Compound & Space group & Theory & Formation energy per atom [eV atom⁻¹] \\
\hline
AgInSn & Amm2 & DFT-PBEsol & -0.01 \\